First-principles data

| formula | space group | functional | frequency of the highest polar LO mode [cm⁻¹] |
|---|---|---|---|
| SrGe(PO4)2 | C2/c | r2SCAN meta-GGA | 1230 |